Relaxed structures from a DFT study of a free-standing (-101) film of 8 cation layers cut from monoclinic (P21/c) HfO2; with 3 H2O taken up on each face per 35 Å² cell

They can include metastable forms, forms that only their symmetry keeps from distorting, and reference structures, such as a clean host or a free molecule. Many lattices were held, and may come from another functional. Learned potentials proposed many of the starting structures, and made any amorphous part.

A film (12 H, 16 Hf and 38 O atoms), relaxed in r2SCAN+rVV10:
66
Lattice="5.1829 0 0 0 6.6928 0 0 0 33.5" pbc="T T F"
H 3.13 3.259 7.003
H 0.79 1.535 7.615
H 5.032 2.814 7.737
O 0.835 2.49 7.757
O 3.574 3.111 7.842
H 4.021 5.057 8.128
O 4.216 5.885 8.602
H 0.682 5.183 8.814
O 1.601 4.852 8.942
H 4.467 1.343 9.131
Hf 2.26 2.881 9.51
O 1.477 0.933 9.829
O 3.924 1.405 9.929
Hf 2.829 6.11 10.09
O 3.411 4.13 10.665
O 0.827 3.078 10.929
Hf 0.266 1.123 11.547
O 1.238 5.827 11.697
O 3.915 6.331 11.898
Hf 4.927 4.344 12.067
O 4.306 2.409 12.698
O 1.732 1.313 12.915
Hf 2.355 6.065 13.517
O 1.32 4.091 13.658
O 3.831 4.584 13.909
Hf 2.805 2.609 14.065
O 3.437 0.665 14.693
O 0.84 6.262 14.857
Hf 0.214 4.327 15.491
O 1.247 2.354 15.638
O 3.924 2.839 15.89
Hf 4.957 0.863 16.033
O 4.335 5.618 16.677
O 1.742 4.525 16.825
Hf 2.366 2.588 17.467
O 1.332 0.612 17.61
O 3.838 1.096 17.862
Hf 2.805 5.817 18.01
O 3.432 3.881 18.643
O 0.846 2.786 18.807
Hf 0.214 0.842 19.436
O 1.24 5.56 19.591
O 3.911 6.053 19.843
Hf 4.947 4.079 19.983
O 4.323 2.138 20.586
O 1.713 1.042 20.803
Hf 2.336 5.8 21.433
O 1.324 3.812 21.602
O 3.829 4.317 21.803
Hf 2.858 2.328 21.953
O 3.418 0.373 22.571
O 0.82 6.014 22.836
Hf 0.238 4.034 23.411
O 1.334 2.047 23.572
O 4.069 2.518 23.671
Hf 4.852 0.57 23.99
H 1.877 2.108 24.37
O 4.193 5.291 24.559
H 3.273 4.96 24.687
O 1.625 4.26 24.899
H 1.43 5.087 25.372
O 0.983 0.337 25.657
O 3.427 0.96 25.743
H 2.44 0.635 25.763
H 3.382 1.914 25.886
H 0.54 0.191 26.497

A film (12 H, 16 Hf and 38 O atoms), relaxed in r2SCAN+rVV10:
66
Lattice="5.1829 0 0 0 6.6928 0 0 0 33.5" pbc="T T F"
H 3.134 3.249 7.012
H 0.796 1.531 7.624
H 5.036 2.809 7.748
O 0.84 2.486 7.768
O 3.578 3.104 7.851
H 4.024 5.056 8.133
O 4.219 5.882 8.608
H 0.687 5.177 8.824
O 1.607 4.846 8.954
H 4.473 1.337 9.141
Hf 2.267 2.875 9.521
O 1.483 0.927 9.84
O 3.932 1.399 9.94
Hf 2.836 6.104 10.101
O 3.421 4.125 10.673
O 0.836 3.072 10.942
Hf 0.274 1.118 11.559
O 1.246 5.822 11.709
O 3.922 6.325 11.91
Hf 4.934 4.338 12.079
O 4.311 2.403 12.708
O 1.739 1.308 12.928
Hf 2.363 6.06 13.53
O 1.327 4.087 13.67
O 3.839 4.578 13.922
Hf 2.812 2.603 14.077
O 3.446 0.659 14.707
O 0.848 6.258 14.871
Hf 0.221 4.323 15.504
O 1.254 2.351 15.649
O 3.931 2.832 15.906
Hf 4.967 0.857 16.051
O 4.342 5.613 16.692
O 1.752 4.521 16.835
Hf 2.376 2.581 17.477
O 1.34 0.615 17.622
O 3.847 1.091 17.885
Hf 2.806 5.815 18.023
O 3.431 3.875 18.662
O 0.843 2.782 18.808
Hf 0.218 0.85 19.464
O 1.25 5.571 19.593
O 3.928 6.041 19.858
Hf 4.963 4.069 19.982
O 4.35 2.146 20.644
O 1.756 1.03 20.803
Hf 2.384 5.813 21.431
O 1.384 3.855 21.547
O 3.885 4.318 21.856
Hf 2.816 2.311 22.035
O 3.493 0.369 22.607
O 0.892 5.978 22.857
Hf 0.236 3.962 23.32
O 1.227 2.112 23.441
O 3.985 2.587 23.767
Hf 5.003 0.665 23.936
O 4.259 5.251 24.625
H 2.623 4.434 24.764
O 1.665 4.383 25.002
H 3.335 1.923 25.345
H 1.469 5.319 25.321
O 1.076 0.168 25.627
H 4.453 5.185 25.565
H 2.629 0.596 25.668
O 3.541 1.029 25.683
H 0.687 0.344 26.488

A film (12 H, 16 Hf and 38 O atoms), relaxed in r2SCAN+rVV10:
66
Lattice="5.1829 0 0 0 6.6928 0 0 0 33.3" pbc="T T F"
H 3.754 3.135 6.998
H 1.401 1.621 7.346
O 1.532 2.562 7.503
H 1.768 4.899 7.726
H 5.139 2.938 7.759
O 4.192 3.288 7.844
H 4.631 5.094 8.287
O 4.421 6.028 8.486
O 1.917 4.83 8.671
H 0.062 6.523 8.733
Hf 2.409 2.777 9.412
O 1.329 0.819 9.544
O 3.766 1.354 9.974
Hf 2.813 6.18 10.044
O 3.5 4.19 10.509
O 0.909 3.069 10.725
Hf 0.224 1.134 11.333
O 1.297 5.825 11.507
O 3.983 6.295 11.826
Hf 4.978 4.333 11.92
O 4.367 2.425 12.563
O 1.772 1.308 12.703
Hf 2.385 6.074 13.377
O 1.352 4.104 13.496
O 3.854 4.573 13.764
Hf 2.818 2.602 13.891
O 3.435 0.67 14.558
O 0.84 6.273 14.684
Hf 0.225 4.332 15.328
O 1.264 2.364 15.464
O 3.942 2.838 15.734
Hf 4.98 0.871 15.881
O 4.364 5.622 16.529
O 1.773 4.537 16.646
Hf 2.39 2.596 17.295
O 1.352 0.63 17.44
O 3.856 1.103 17.711
Hf 2.816 5.827 17.846
O 3.433 3.887 18.491
O 0.845 2.798 18.617
Hf 0.229 0.865 19.284
O 1.261 5.586 19.41
O 3.941 6.054 19.679
Hf 4.975 4.083 19.8
O 4.368 2.159 20.469
O 1.773 1.047 20.615
Hf 2.395 5.828 21.248
O 1.395 3.87 21.363
O 3.895 4.333 21.675
Hf 2.827 2.326 21.853
O 3.499 0.384 22.428
O 0.899 5.995 22.668
Hf 0.247 3.977 23.135
O 1.237 2.127 23.256
O 3.997 2.602 23.585
Hf 5.014 0.681 23.753
O 4.273 5.266 24.442
H 2.638 4.451 24.576
O 1.679 4.401 24.812
H 1.484 5.337 25.132
H 3.351 1.938 25.169
O 1.091 0.185 25.441
H 4.467 5.199 25.382
H 2.643 0.611 25.485
O 3.557 1.043 25.503
H 0.7 0.358 26.302

A film (12 H, 16 Hf and 38 O atoms), relaxed in r2SCAN+rVV10:
66
Lattice="5.1829 0 0 0 6.6928 0 0 0 33.4" pbc="T T F"
H 1.243 2.938 7.014
O 0.969 2.462 7.804
H 4.603 2.976 7.765
O 3.674 3.363 7.757
H 4.468 6.487 7.824
H 3.845 4.346 7.854
O 4.247 5.801 8.461
H 0.7 5.13 8.726
O 1.632 4.875 8.898
H 4.655 1.495 9.092
Hf 2.243 2.857 9.413
O 1.506 0.928 9.84
O 3.957 1.428 9.764
Hf 2.865 6.121 10.01
O 3.485 4.184 10.537
O 0.89 3.086 10.893
Hf 0.287 1.136 11.51
O 1.268 5.83 11.652
O 3.931 6.366 11.821
Hf 4.94 4.36 11.986
O 4.28 2.439 12.591
O 1.707 1.317 12.904
Hf 2.371 6.07 13.463
O 1.338 4.096 13.613
O 3.859 4.6 13.837
Hf 2.826 2.623 14.007
O 3.492 0.683 14.601
O 0.891 6.263 14.836
Hf 0.236 4.334 15.438
O 1.27 2.358 15.596
O 3.939 2.849 15.827
Hf 4.974 0.869 15.978
O 4.325 5.631 16.595
O 1.733 4.523 16.805
Hf 2.383 2.591 17.422
O 1.347 0.612 17.573
O 3.861 1.103 17.803
Hf 2.827 5.821 17.961
O 3.483 3.891 18.563
O 0.899 2.778 18.799
Hf 0.234 0.839 19.393
O 1.267 5.553 19.563
O 3.929 6.058 19.787
Hf 4.962 4.084 19.936
O 4.298 2.144 20.496
O 1.687 1.023 20.809
Hf 2.347 5.793 21.415
O 1.338 3.788 21.578
O 3.858 4.324 21.748
Hf 2.877 2.326 21.89
O 3.48 0.375 22.507
O 0.893 5.971 22.863
Hf 0.273 4.034 23.39
O 1.365 2.035 23.636
O 4.097 2.534 23.559
Hf 4.834 0.605 23.986
H 2.063 1.968 24.308
O 4.223 5.28 24.503
H 3.29 5.025 24.675
O 1.655 4.354 24.939
H 1.253 5.81 25.545
O 1.083 0.1 25.641
H 2.012 0.486 25.633
O 3.559 1 25.595
H 1.877 3.668 25.576
H 3.833 0.525 26.386
